At the hybrid DFT (HSE06) level, the Ru_{i} defect in wurtzite gallium nitride (No. 186) (charge +1, spin 1/2, about Cs symmetry, nucleus: Ga with 4 N at 1.94 to 1.95 Å, 4.12 Å from the atom with the most spin, mean of 2 alike) (remark: this charge is never the stable one; the isotropic part lacks core polarization) shows an isotropic hyperfine parameter a(⁶⁹Ga) of 27.9 MHz and a Ga-69 dipolar hyperfine constant A_dip (A∥ = A_iso + 2A_dip) of 0.92 MHz.